La4Pt3Cu [Pmm2] by DFT-r2SCAN => resistivity–mean free path product along the worst axis 18.9 ×10⁻¹⁶ Ω m²
orthorhombic manganese mononitride [Pmmn] by DFT-r2SCAN => distance between the nearest manganese and nitrogen atoms 1.85 Å
monoclinic CaPb2Sn3Te6 [C2/m] by r2SCAN+rVV10 => zz component of the Ca electric-field-gradient tensor in its principal axis system -0.23 ×10²¹ V/m², asymmetry parameter of the electric field gradient at Ca 0.17, absolute value of the nuclear quadrupole coupling constant of calcium 0.228 MHz, highest-frequency Ca NQR line 0.049 MHz, zz component of the Pb electric-field-gradient tensor in its principal axis system 1.90 ×10²¹ V/m², asymmetry parameter of the electric field gradient at Pb 0.90
BaRh2SnP [I4mm], 119Sn Mössbauer spectrum by DFT-r2SCAN => Sn isomer shift δ (vs. CaSnO3 or SnO2) 2.00 mm/s, ΔEQ(Sn) 0.80 mm/s, zz component of the Sn electric-field-gradient tensor in its principal axis system -9.59 ×10²¹ V/m², asymmetry parameter of the electric field gradient at Sn 0.00
rhombohedral La2PdAl6Si4 [R-3m] by DFT-r2SCAN => mean atoms-in-molecules (AIM) basin volume for La 23.2 Å³, mean atoms-in-molecules (AIM) basin volume for Pd 35.2 Å³, mean atoms-in-molecules (AIM) basin volume for Al 8.7 Å³, mean atoms-in-molecules (AIM) basin volume for Si 33.8 Å³
hexagonal LaRh4Ga6 [P-6m2] by DFT-r2SCAN => interband part of Im ε(ω) at a photon energy of 0.5 eV 129, interband part of Im ε(ω) at a photon energy of 0.75 eV 67, interband part of Im ε(ω) at a photon energy of 1 eV 53, interband part of Im ε(ω) at a photon energy of 1.25 eV 28, interband part of Im ε(ω) at a photon energy of 1.5 eV 21, interband part of Im ε(ω) at a photon energy of 2 eV 19
trigonal calcium astatide [P-3m1] by r2SCAN+rVV10 => DOS effective mass md* of the conduction band 2.2 m_e, effective DOS Nc (T = 300 K) 8.4e+19 cm^-3, energy separation to the next conduction band 0.90 eV, mh* 0.75 m_e, m*_DOS,h 0.91 m_e, effective density of states in the valence band at 300 K 2.2e+19 cm^-3
Ca2PdP [P21/m] by DFT-r2SCAN => interband part of Im ε(ω) at a photon energy of 3 eV 8.5, interband part of Im ε(ω) at a photon energy of 5 eV 5.5
monoclinic Ca3Cu3(PO4)4 [P21/c] by DFT-r2SCAN => CBM effective mass 31.00 m_e
monoclinic Sr2IrNbO6 [P21/m] by DFT-r2SCAN => B0 186 GPa
monoclinic Tl3TmSb2Se6 [C2/m] by r2SCAN+rVV10 shifted to the HSE06 gap => refractive index in the long-wavelength limit 3.72, electronic dielectric constant 13.8, n(589 nm) 4.99, zero-frequency electronic birefringence Δn(0) 0.074, double refraction for 589 nm light 0.114, direct absorption edge (α = 1 μm⁻¹) 1.57 eV
monoclinic GaAlCrF6 [C2] by r2SCAN+U => hydrostatic pressure coefficient of the energy gap -34.9 meV/GPa, calculated volumetric deformation potential of the energy gap 0.93 eV, calculated rate of change of the minimum vertical gap with the natural logarithm of volume 0.88 eV, volume scaling exponent of the magnetic moment 0.01, bulk modulus 26.5 GPa
SrP5 [P21/m] by DFT-r2SCAN => real part of the dielectric function at 633 nm 8.9, imaginary dielectric function ε2(633 nm) 3.5
orthorhombic Rb2Zn(N3)4 [Pca21] by DFT-r2SCAN => mean atoms-in-molecules (AIM) basin volume for Rb 27.3 Å³, mean atoms-in-molecules (AIM) basin volume for Zn 11.0 Å³, mean atoms-in-molecules (AIM) basin volume for N 15.2 Å³
MgSc2S4 [Fd-3m] by DFT-r2SCAN => number of 3d electrons per scandium atom in filled states 1.6, number of 3p electrons per sulfur atom in filled states 5.0, normalized first moment of the occupied S 3p projected density of states about the VBM -1.96 eV
monoclinic MnGa2I2Br6 [C2/m] by r2SCAN+U+rVV10 => magnitude of ms(Mn) with SOC 4.55 μ_B
orthorhombic La2Rh2Pd [Immm] by DFT-r2SCAN => ratio of absorption cross-section to particle volume for a small sphere suspended in water at wavelengths of 400 to 700 nm 11 μm²/μm³, ratio of absorption cross-section to particle volume for a small sphere suspended in water at wavelengths of 700 to 1350 nm 4.6 μm²/μm³
tetragonal K2TlNpF8 [I-4m2] by r2SCAN shifted to the HSE06 gap => ordinary refractive index at 589 nm 1.65, refractive index along the c axis at 589 nm 2.05
cubic Cs2NaNbF6 [Fm-3m] by DFT-r2SCAN => E_hull 17 meV atom⁻¹, energy of cohesion 4.49 eV atom⁻¹, D_calc 4.70 g cm⁻³
Ni2RhGe [Fmmm] by DFT-r2SCAN => B0 215 GPa
tetragonal ordered LaSb0.8As0.2 [I4/mmm] by r2SCAN+rVV10 => centre of gravity of the occupied Sb 5p states with respect to the Fermi energy -1.62 eV, number of 4s electrons per arsenic atom in filled states 1.6, centre of gravity of the occupied As 4s states with respect to the Fermi energy -9.69 eV, number of 4p electrons per arsenic atom in filled states 3.9, centre of gravity of the occupied As 4p states with respect to the Fermi energy -1.68 eV
orthorhombic BaZnInGa2 [Imm2] by DFT-r2SCAN => calculated Eg 0.00 eV
monoclinic Ac2CdTcO6 [C2/m] by DFT-r2SCAN => E_hull 0.0 meV atom⁻¹, energy of cohesion 5.79 eV atom⁻¹, D_calc 8.81 g cm⁻³, formation energy with SOC -2.647 eV atom⁻¹
monoclinic CaCeY2N4 [P2/m] by DFT-r2SCAN => E_hull 32 meV atom⁻¹, energy of cohesion 5.89 eV atom⁻¹, D_calc 5.70 g cm⁻³
tetragonal Ti5FeZn4 [P4/mmm] by DFT-r2SCAN => ratio of absorption cross-section to particle volume for a small sphere suspended in water at wavelengths of 400 to 700 nm 14 μm²/μm³, ratio of absorption cross-section to particle volume for a small sphere suspended in water at wavelengths of 700 to 1350 nm 4.6 μm²/μm³
tetragonal AuHfF6 [I4/mmm] by DFT-HSE06 => magnitude of the largest Au magnetic moment within atomic spheres 0.64 μ_B
orthorhombic Ba3Pt2Ga9 [Immm] by DFT-r2SCAN => bare intraband plasma frequency ħω_p 3.35 eV, minimum unscreened ħω_p over polarizations 3.13 eV, energy of the lowest-lying plasmon 11.89 eV, −ε′/ε″ (633 nm) 0.09, αs (opaque sample) 42 %, T_vis of a 10 nm film 22 %
orthorhombic RbAlH2 [Pnma] by DFT-r2SCAN => DOS effective mass md* of the conduction band 0.55 m_e, effective DOS Nc (T = 300 K) 1e+19 cm^-3, energy separation to the next conduction band 0.38 eV, mh* 0.34 m_e, m*_DOS,h 1.4 m_e, effective density of states in the valence band at 300 K 4.2e+19 cm^-3
tetragonal AgCuF3 [I4/mmm] by DFT-HSE06 => calculated Eg 2.73 eV
orthorhombic lanthanum trialuminide [Cmcm] by DFT-r2SCAN => partial DOS of La 5d states at EF per eV and La atom 0.29, partial DOS of La 4f states at EF per eV and La atom 0.060, partial DOS of Al 3p states at EF per eV and Al atom 0.13
hexagonal BaPtPbH2 [P63/mmc] by DFT-r2SCAN => formation energy -0.63 eV atom⁻¹
tetragonal ZnGa8 [I4/mmm] by DFT-r2SCAN => reflectance at 450 nm 90 %, reflectance at 550 nm 89 %, reflectance at 633 nm 90 %, reflectance at 650 nm 90 %